First-principles data

With r2SCAN, from the Fermi surface, we obtain for perovskite NaMoO3 a ⟨ħω_p⟩ of 5.21 eV.